r2SCANh run on rhombohedral Sn3Te4 (tin telluride) in R-3m finished: net spin moment = 0.00 μ_B/atom